{"compound": "amorphous mixed oxide of indium, gallium and zinc in the atomic proportions 3:2:1", "system": "O atom (bonded to 1 In, 1 Ga and 1 Zn at 1.84 to 2.05 Å), defect-free, melt-quenched sample 5", "method": "LAK on r2SCAN geometries", "remark": "such values missed their lab check; a learned potential made the glass", "electric quadrupole coupling constant C_Q of the O-17 nucleus [MHz]": 5.01}
{"compound": "TiAlN2", "space_group": "I41/amd", "system": "P trapped at a vacancy of Ti, P next to 3 N, one Al atom moved from its own site to a site of Ti, including the vacancy's formation, P taken from P2 gas, removed Ti referred to the pure element", "method": "r2SCAN+rVV10 on rescaled r2SCAN geometries", "remark": "not checked against measurements", "energy of solution ΔE_sol (ZPE not included) [eV]": 5.27, "dissolution energy with r2SCAN zero-point correction [eV]": 5.32}
{"compound": "amorphous In-Ga-Zn oxide (In:Ga:Zn = 1:3:2)", "system": "O atom (bonded to 1 In and 2 Ga; 2.90 Å from the defect) at an O vacancy (charge 0; the missing O was bonded to 1 In and 2 Zn; nearest metals Zn at 1.8 Å, In at 1.8 Å, Zn at 1.8 Å, In at 3.4 Å and In at 3.4 Å)", "method": "r2SCAN meta-GGA", "remark": "not checked against measurements; a learned potential made the glass; with the core hole its sign may differ", "O 1s binding energy shift in the initial-state approximation, relative to the O mean in the pristine film [eV]": -0.18, "initial-state chemical shift of the O 1s XPS binding energy from the same atom's defect-free value [eV]": 0.07}
{"compound": "amorphous Ga-Zn-O with Ga:Zn = 1:5", "system": "Zn atom (bonded to 4 O; 3.80 Å from the defect) at interstitial H (charge +1; as a hydroxyl; nearest metals Zn at 2.4 Å, Zn at 2.6 Å, Zn at 3.1 Å, Ga at 3.1 Å and Zn at 3.1 Å)", "method": "LAK on r2SCAN geometries", "remark": "such values missed their lab check; a learned potential made the glass", "⁶⁷Zn C_Q [MHz]": 16.7}
{"compound": "monoclinic gallium oxide", "system": "In_Ga-In_Ga pair, charge 0, on the Ga site with 6 O at 1.94 to 2.07 Å, atom: O with 2 Ga at 1.86 to 2.06 Å and 2 In at 2.16 to 2.20 Å, 2.2 Å from the defect", "method": "r2SCAN ΔSCF", "remark": "such values missed their lab check", "O 1s binding energy shift with respect to the corresponding site in the pristine bulk [eV]": -0.10, "ΔE_B(O 1s) relative to the perfect-crystal O site average [eV]": 0.01, "initial-state O 1s binding-energy shift with respect to the corresponding site in the pristine crystal [eV]": -0.07, "final-state contribution to the O 1s core-level shift relative to the same site in the perfect crystal [eV]": -0.03}
{"compound": "single-layer AgSbP2S6 with the CuInP2S6 structure", "system": "relaxed from a polar initial structure", "method": "DFT-LDA", "remark": "the same calculation in r2SCAN+rVV10 missed its lab check; another form is lower than the polar one", "z of the mobile cation relative to the layer's middle [Å]": 0.459}
{"compound": "F-covered monoclinic ZrO2(-111), 18.0 F atoms/nm²", "system": "reaction Zr(tfac)2* + F* + Htfac(g) → Zr(tfac)3* + HF(g) (tfac = trifluoroacetylacetonate) at a top Zr atom (originally bonded to 6 F; already out on the surface, 6.4 Å from its lattice site), 1.33 nm² cell of a rebuilt version of the surface", "method": "rev-vdW-DF2//r2SCAN+rVV10", "remark": "not checked against measurements; crowded by its periodic images; includes a rearrangement of the surface; the surface has many rebuilt forms, and lower ones may exist; the surface is metastable, as it has a lower form", "ligand uptake energy (negative = exothermic) [eV]": 0.33}
{"compound": "bare CoSi2(111) slab whose topmost trilayer is Si–Co–Si", "system": "surface Si atom (bonded to 2 Co, and to 2 O of the adsorbate; 1.1 Å above the adsorbate-free surface's top heavy atom) beside reacted RuO4 (split into O3Ru (on Co and Si) and O (on Co and Si)), at a coverage of 0.91/nm²", "method": "r2SCAN+rVV10", "remark": "other products may be lower", "minimum bond distance r_min(Si–Co) [Å]": 2.27, "Si-Co bond length (max) [Å]": 2.42, "shortest Si–O bond length to the adsorbate [Å]": 1.58, "d_max(Si–O) to the adsorbate [Å]": 1.72}